* Pt in place of one Ta atom 3.3 Å below the Si-terminated TaSi2(10-12) surface: RPBE on rescaled rev-vdW-DF2 geometries (remark: the same calculation in rev-vdW-DF2 missed its lab check on pure metals) ΔE$_{sub}$ (Pt from Pt(s), Ta to Ta(s)) 1.15 eV, segregation energy relative to the equivalent site 4.2 Å below the surface (negative if this site is favored) -0.45 eV
* ZrCp(NMe2)3 adsorbed on amorphous InGaZnO4 with 6.9 OH per nm², molecular adsorbate, areal density 0.86 nm⁻²: HSE06-D3//r²SCAN+rVV10 (remark: not checked against measurements; one small patch, and a learned potential made the glass; the surface is metastable, as it has a lower form; at best metastable, as a reacted form is lower in r2SCAN+rVV10) ΔE$_{ads}$ (negative means binding) -1.42 eV
* AlH2(iPr-amd) adsorbed on Al-terminated θ-CuAl2(001), iPr-amd: N,N'-diisopropylacetamidinate: r²SCAN+rVV10//rev-vdW-DF2 (remark: the same calculation in rev-vdW-DF2 missed its lab check on binding energies) ΔG$_{ads}$ (harmonic approximation, 200 °C, 10 Pa) -0.51 eV, ΔG$_{ads}$ (harmonic approximation, 300 °C, 10 Pa) -0.15 eV, ΔG$_{ads}$ (harmonic approximation, 400 °C, 10 Pa) 0.20 eV
* one K atom on free-standing monolayer GaS with one S vacancy in the upper face, where it lands from above: r²SCAN+rVV10 (remark: this method missed its lab check) vertical displacement from the sheet midplane, upward positive 4.27 Å
* O interstitial in amorphous Ga-Zn-O (Ga:Zn = 1:5), q = -1, d(O–Ga) = 1.92 Å, d(O–Zn) = 1.96, 2.05 Å: r²SCAN (remark: a learned potential made the glass) Bader effective charge of that O -1.12 e
* amorphous multicomponent oxide with In, Ga and Zn cations in a mole ratio of 3:1:1, H atom (neighbours In at 1.74 Å (which has 5 O), In at 2.14 Å (4 O); nearest O at 2.62 and 2.71 Å) at interstitial H (charge -1; as H on metal; nearest metals In at 1.7 Å, In at 2.1 Å, In at 3.1 Å, In at 3.5 Å and Ga at 4.0 Å): LAK on r²SCAN geometries (remark: such values missed their lab check, which had only other elements; a learned potential made the glass; usually not the lowest form at this charge; includes a lasting rearrangement of the glass) ²H quadrupolar coupling constant (C_Q) 0.073 MHz, electric field gradient asymmetry parameter 0.19
* tantalum tetratelluride (TaTe$_{4}$) (P4/mcc, no. 124), crystal structure from r2SCAN: HSE06 + Boltzmann transport with a constant relaxation time (remark: the same calculation in r2SCAN missed its lab check on Hall coefficients for a constant mean free path; without dispersion, so weakly bound layers or chains may lie too far apart; so anisotropic that a polycrystal's value can lie far from the mean) ordinary Hall effect (OHE) coefficient in a weak a-axis magnetic field at 295 K (negative for electrons) -6.83 ×10⁻¹⁰ m³/C, ordinary Hall coefficient R$_{0}$ in the low-field limit (T = 295 K, H ∥ c, negative for electrons) -34.7 ×10⁻¹⁰ m³/C, directionally averaged low-field Hall coefficient R$_{0}$ at T = 295 K -16.1 ×10⁻¹⁰ m³/C
* clean (0001) facet of Co, reaction C4H9S* → C4H9* + S* at a full inhibitor layer of butanethiol (bound by BuSH → C4H9S* + ½ H2; 6.1 per nm²), supercell area of 1.47 nm²: rev-vdW-DF2//r²SCAN+rVV10 (remark: r2SCAN+rVV10 missed its lab check on layers' densities and losses; other bonds change too; the products may lie far above their lowest places) ΔE$_{rxn}$ to the adsorbed products 0.88 eV
* Fd-3m Si_(1−x)As_x with x = 1.85% (9.2×10²⁰ substitutional As atoms per cm³), neutral dopants in a periodic supercell, undoped r2SCAN lattice parameters, without SOC: LAK on r²SCAN geometries (remark: not checked against measurements) Fermi level position above the conduction band edge of the undoped host in the rigid-band approximation (RBA) at the same electron count 0.255 eV, Fermi-level DOS of the undoped crystal in the rigid-band approximation (RBA) at the same electron density n 6.6e+21 per eV per cm³
* OH-covered wurtzite CoO(0001) (5.7 bridging OH/nm²) as a model for the native oxide on Co, reaction MoCl5 → MoCl4* + Cl* at a full inhibitor layer of acetylacetone (enol) (bound by Hacac + OH* → C5H7O2* + H2O; 2.8 per nm²), less one molecule per cell,, surface cell area 1.40 nm², p = 10 Pa: transition-state theory on HSE06-D3(BJ)//r²SCAN+rVV10 (remark: not checked against measurements; a product has no bond to the surface, and might desorb; a surface atom is drawn up, over an unknown barrier; its electronic state is in doubt; the product can fall back, so it assumes a further step that takes 1 s; with estimated vibrations) log10 of the net turnover frequency in s⁻¹ at 250 °C, neglecting competing reactions -10.4, log10 of the net turnover frequency in s⁻¹ at 400 °C, neglecting competing reactions -8.0, log10 of the net turnover frequency in s⁻¹ at 550 °C, neglecting competing reactions -6.4
* SrTiO$_{3}$ (perovskite, 4 f.u.) with 1 Zn-for-Ti and 2 Ta-for-Ti substitutions, lowest-energy configuration found, zero stress, space group P1, pseudocubic axes with a ≤ b ≤ c: PBEsol (remark: the same calculation in PBEsol on the r2SCAN+rVV10 structure missed its lab check) optical dielectric constant along the a axis 5.14, bb component of the electronic dielectric tensor 5.11, high-frequency relative permittivity parallel to the c axis 5.15
* Ta(NH)I$_{4}$* dissociation to TaNI$_{4}$* + H* over ε-TaN(10$\bar{1}$1) with N termination: harmonic transition-state theory on optB88-vdW//rev-vdW-DF2 (remark: the same calculation in rev-vdW-DF2 missed its lab check on barriers; only an estimate, as no saddle converged; further bonds break past the saddle) log10 of the rate constant of the forward reaction in s⁻¹ at 200 °C 6.8, log10 of the rate constant of the forward reaction in s⁻¹ at 300 °C 7.9, log10 of the rate constant of the forward reaction in s⁻¹ at 400 °C 8.7, log10 of the reverse reaction rate per site in s⁻¹ at unit coverages and 300 °C -1.0
* OH-terminated amorphous SiO$_{2}$ (4.1 OH nm⁻²), surface O atom (bonded to Si, and to C of the adsorbate; 2.3 Å below the adsorbate-free surface's top heavy atom) beside reacted C2H2 (inserted into a surface Si-O bond), adsorbed at an areal density of 0.69/nm²: r²SCAN+rVV10 (remark: one small patch, and a learned potential made the glass; the surface is metastable, as it has a lower form; other products may be lower) bond distance R(O–Si) 1.64 Å, interatomic distance of the O-C bond (substrate to adsorbate) 1.36 Å
* gaseous SiMe2Cl2, name: dichlorodimethylsilane: ωB97M-V without VV10//ωB97X-D3(BJ) (remark: not checked against measurements) mean static electronic polarizability ⟨α⟩ 11.5 Å^3
* excess chlorine atom in a-Ru$_{50}$Ta$_{50}$, mean over cells, at the highest saddle of the easiest endless path: r²SCAN (remark: a learned potential made the glass) distance from Cl to the nearest host atom 2.29 Å, coordination number of Cl 6
* the reaction TiCl4* + H* → TiCl3* + HCl* on N/Ti-terminated TiN(100): r²SCAN+rVV10//rev-vdW-DF2 (remark: the same calculation in rev-vdW-DF2 missed its lab check; the saddle is only one stage's, and another may be higher; freeing the products takes more than this barrier; DFT didn't follow the whole path; a reactant or product has no intact minimum) reaction barrier referenced to the separately adsorbed reactants 2.29 eV
* gaseous Sb(NH2), name: amidoantimony: ωB97X-D3(BJ) (remark: a ground state's spin is unsure) Hirshfeld partial charge on antimony 0.12 e, stockholder (Hirshfeld) charge on the amido ligand -0.12 e, Hirshfeld atomic spin population of antimony 1.81, Hirshfeld spin population on the NH2 ligand 0.19
* single Mn atom on unsupported 1H-phase MoTe$_{2}$ monolayer with one Mo atom removed: RPBE on r²SCAN+rVV10 geometries (remark: not checked against measurements; a trap on the path costs more to leave; leaving the opening costs more) through-plane migration barrier across the sheet from the landing site 0.36 eV
* Ga replacing In, plus added H, near the interface of an amorphous HfO$_{2}$ layer on amorphous In$_{2}$O$_{3}$, in the amorphous In$_{2}$O$_{3}$, 3.1 Å away from interface 1: TASK (remark: one site in one model; the glass itself may hold the carrier; the same calculation in HSE06 missed its lab check) ε(+3/+1) − E$_{VBM}$, a-In$_{2}$O$_{3}$ 0.51 eV
* Mo(110) slab with a p(2×1) array of O adatoms in threefold-coordinated hollows (½ monolayer), Si atom (in C3H7Cl2Si; bonded to C and 2 Cl, and to O of the surface) of reacted Si(nPr)Cl3 (split into C3H7Cl2Si (on O) and Cl (on Mo)), adsorbed at an areal density of 0.89/nm²: PBEsol ΔSCF on r²SCAN+rVV10 geometries (remark: its lab check passed, but had no case like this; other products may be lower) Si 2p3/2 binding energy (referenced to the Fermi level, calibrated to one measured line) 102.41 eV
* amorphous multicomponent oxide with In, Ga and Zn cations in a mole ratio of 10:1:1, In atom (neighbours O at 1.98, 2.05, 2.08 and 2.10 Å; nearest metal Ga at 3.17 Å; 3.45 Å from the defect) at interstitial H (charge +1; as a hydroxyl; nearest metals In at 2.6 Å, In at 2.6 Å, Ga at 2.7 Å, In at 3.1 Å and Zn at 3.2 Å): HSE06 ΔSCF on r²SCAN geometries (remark: not checked against measurements; a learned potential made the glass; without the cell's charged background, about 0.2 eV higher per unit of positive charge) In 3d chemical shift in binding energy, referenced to the average of all In sites in the defect-free film 0.25 eV
* m-zirconium(IV) oxide, Tc$_{\mathrm{Zr}}$ center, most stable geometry for each charge state: HSE06 (remark: the supercell may bias an open shell's anisotropy; not checked against measurements) ΔE$_{form}$ at ε$_{vol}$ = -1.5% (hydrostatic), q = -1, E$_{F}$ at VBM 13 meV, ΔE$_{form}$ at ε$_{vol}$ = +1.5% (hydrostatic), q = -1, E$_{F}$ at VBM 10 meV, change in defect formation energy at -2% biaxial strain in the (001) plane for charge state -1, with the Fermi level at the VBM 14 meV, change in defect formation energy at +2% biaxial strain in the (001) plane for charge state -1, with the Fermi level at the VBM 19 meV, change in defect formation energy at -1% strain under uniaxial stress along [100], charge state -1, Fermi level at the VBM 47 meV, change in defect formation energy at +1% strain under uniaxial stress along [100], charge state -1, Fermi level at the VBM -44 meV
* interstitial C at the coincidence interface of RuAl(110) with Si-terminated 3C-SiC(111), one solute atom per 1.64 nm², matched at 13:20 surface cells, rotated by 16.1°, SiC strained by 0.8% and -1.3%: PBEsol (remark: the same calculation in r2SCAN missed its lab check; an idealized interface, with no sites tried inside the SiC) Rice-Wang strengthening energy per solute atom (positive = strengthening, negative = embrittling), solute remaining on the RuAl surface -0.93 eV
* slab model of the tetragonal Hf$_{0.5}$Zr$_{0.5}$O$_{2}$ (112) surface (P42/nmc, free-standing, 8 cation layers), 3 O replaced (2 F for each) per 37 Å² surface cell per side, layer-by-layer Hf/Zr ordering, indices of the 3.6 × 3.6 × 5.2 Å bulk cell: r²SCAN+rVV10 (remark: not checked against measurements; the film left that phase as it relaxed, and what it became depends on the search) d_1,2 (cation layers numbered from the surface, mean of both surfaces) 1.720 Å, d_2,3 (cation layers numbered from the surface, mean of both surfaces) 1.994 Å, d_3,4 (cation layers numbered from the surface, mean of both surfaces) 1.763 Å, d_4,5 (cation layers numbered from the surface, mean of both surfaces) 1.918 Å